compound; symmetry; system; functional; result
Zr3Hf9N5F; #2; dopants close together; r2SCAN; "average DOS within approximately ±0.4 eV of the Fermi level 0.518 states/eV per atom; pair binding energy (negative = bound) -0.051 eV"
CdZnPd2PtNiSc2; #24; -; PBEsol; "average DOS within approximately ±0.4 eV of the Fermi level 0.463 states/eV per atom; mixing enthalpy with respect to P-4m2 Sc2Pt2Pd2ZnCd and P-4m2 Sc2Ni2Pd2ZnCd 4.261 meV atom⁻¹"
In2TaTi3C2; #156; -; r2SCAN; average DOS within approximately ±0.4 eV of the Fermi level 0.352 states/eV per atom
Pd2PtMg; #123; Zn_Pd center, site fraction 1/16; r2SCAN+rVV10+SOC; average DOS within approximately ±0.4 eV of the Fermi level 0.713 states/eV per atom